gas-phase dissociative ionization e⁻ + Nb(NtBu)(NEt2)2 → Nb(NEt2)2⁺ (rearranged) + NtBu + 2 e⁻ by B2GP-PLYP-D3(BJ)//ωB97X-D3(BJ) (remark: not checked against measurements) -> thermodynamic threshold (T = 0 K) 11.09 eV
HfSiO4 (space group I41/amd), vacancy of Hf next to interstitial H, charge 0, spin 1/2, about C1 symmetry, nucleus: O with 1 Si at 1.70 Å and 1 Hf at 2.40 Å, with the most spin by r2SCAN on HSE06 geometries (remark: this charge is never the stable one) -> ¹⁷O quadrupolar coupling constant C_Q -13.3 MHz, net spin within the atom's Voronoi cell 0.811 electrons
aqueous cleavage of the Hf-N bond of Hf(NH2)3-NHHf(NH2)3 (a cluster model of a nitrogen-rich nitride of Hf) by HCl, 3 further explicit waters, etchant at 1 mol/L, its parts already together, a path on which the metal first binds the new group by ωB97M-V/C-PCM//B3LYP-D4 (remark: this method missed its lab check; includes the metal's uptake of water; the metal may hold too few waters; forms with a further bridge, which can be much lower, were left out) -> relative Gibbs energy of the pre-reactive complex (25 °C, separated reactants as zero) -411.8 kJ mol⁻¹, Gibbs free energy change from the separated reactants to the bond-intact intermediate bearing a new non-water ligand on the metal center at 25 °C -450.6 kJ mol⁻¹, ΔG(separated reactants → product complex) at 25 °C -392.1 kJ mol⁻¹
gas-phase dissociative electron attachment e⁻ + TaCl4(dmp) → TaCl4⁻ + dmp, dmp: 3-dimethylaminopropyl by B2GP-PLYP-D3(BJ)//ωB97X-D3(BJ) (remark: not checked against measurements; a ground state's spin is unsure) -> thermodynamic threshold (T = 0 K) 1.71 eV
amorphous InGaZnO_x (In/Ga/Zn molar ratio 5/1/6), In atom (with a share of the trapped electrons; neighbours O at 2.09, 2.12, 2.19 and 2.25 Å; nearest metal Zn at 3.02 Å; 2.27 Å from the defect) at an O vacancy (charge 0; the missing O was bonded to 2 In and 2 Zn; nearest metals Zn at 2.1 Å, In at 2.3 Å, Zn at 2.3 Å, In at 2.5 Å and Zn at 2.9 Å) by LAK on r2SCAN geometries (remark: such values missed their lab check, which had only other elements; a learned potential made the glass; it may ionize in a larger cell) -> nuclear quadrupole interaction constant C_Q(¹¹⁵In) 194 MHz, quadrupolar asymmetry parameter η_Q 0.80
gas-phase reaction Rh(hfac)(cod) + H2 → RhH(cod) + Hhfac, cod: 1,5-cyclooctadiene, hfac: hexafluoroacetylacetonato by ωB97M(2)//PBE0-D3(BJ) (remark: not checked against measurements; the saddle lies below the separated products; oxidative addition wasn't searched) -> ΔH^‡ at 298 K for one step, referenced to isolated reactants 116.1 kJ mol⁻¹
a-Ga2O3, O atom (bonded to 3 Ga at 1.83 to 1.89 Å), defect-free, quenched sample 4 by HSE06 on r2SCAN geometries (remark: such values missed their lab check; a learned potential made the glass) -> nuclear quadrupole coupling constant C_Q of ¹⁷O 6.74 MHz
surface reaction cyclo[CH2CH2CH2CH2CHCH](ads) → cyclo[CH2CH2CH2CHCHCH](ads) + H(ads) on Mo(111) by r2SCAN+rVV10//rev-vdW-DF2 (remark: the same calculation in rev-vdW-DF2 missed its lab check) -> forward activation barrier from the adsorbed reactant 0.30 eV, E_TS − E(gas-phase reactant) -1.62 eV
isolated Zr⁰–Ag⁰ atom pair, lowest electronic state found, head-on collision, by centre-of-mass energy by scalar-relativistic PBE0 (remark: not checked against measurements) -> classical turning point at 1000 eV 0.686 Å, classical turning point at 3000 eV 0.4841 Å
nitrogen substituting for oxygen in amorphous indium gallium oxide with In:Ga = 2:1, charge +1, as N bonded to an O, with O bonded to Ga at 1.91 Å, In at 2.30 Å, In at 2.49 Å, and N bonded to In at 2.15 Å, In at 2.19 Å, In at 2.24 Å by r²SCAN (remark: a learned potential made the glass) -> O–N distance 1.500 Å, highest harmonic frequency from a partial Hessian of the defect atoms only 783 1/cm, net atomic charge of that O from Bader analysis -0.91 e, net atomic charge of that N from Bader analysis -0.84 e
gas-phase reaction SiBr3N(CH3)2 → SiBr2N(CH3)2 + Br by optB88-vdW//PBE0-D3(BJ) (remark: not checked against measurements) -> ΔH_r(T = 298 K) 350.0 kJ mol⁻¹
bare (110) face of RuO2, inhibitor layer of aniline (bound by aniline → C6H6N* + H*), 1.18 nm² cell by r2SCAN+rVV10 (remark: this method missed its lab check on layers' densities and losses; another form of the layer is likelier) -> saturation uptake per unit area, until sites run out or further molecules gain over 0.6 eV less than the first 1.7 molecules per nm²